Simulation summary

Formula; Case; Functional; Ga-N Wiberg bond order (bond to the leaving group); Intrinsic atomic orbital charge on the central Ga [e]; Intrinsic atomic orbital charge on the leaving N [e]
second transition state for Ga–N bond cleavage in the GaN cluster model GaF2(H2O)-NHGa(OH)2(H2O) by HF and H3O⁺ in aqueous solution; "3 further explicit waters, etchant at 1 mol/L, its parts already together, a path on which the metal first binds the new group; at this point: Ga-N breaks and H transfer"; ωB97M-V/SMD//B3LYP-D4; 0.12; 1.43; -0.98